Computed values

We ran B3LYP+SOC on Pb₂TiSnO₆ in Pmm2 (lattice parameters set to Ba₂TiSnO₆ values) and found that its computed E_g is 3.6 eV.